Crystal, Symmetry, System, Theory, Result, measured
4H-SiC, -, "initial structure: P63mc, variant 2", DFT-LDA, theoretical band gap 2.18 eV, band gap 3.27 eV (4H)
CoFeCr₂O₆, R3, "biaxial ε∥ = -0.5%, (112̄0) plane", GGA-PBEsol, net magnetic moment 1.04 μB/atom, -
Sn₂Si₅, Imma, constrained to the Ge₂Si₅ lattice, rSCAN, density of states within about 0.4 eV of the Fermi level 0.104 states/eV per atom, -
Ba3SrO4, Pm-3m, -, PET-OMat-S (machine-learned potential), longitudinal speed of sound in a polycrystal 4.664 km/s; transverse speed of sound in a polycrystal 2.626 km/s; elastic Debye temperature 314.6 K, -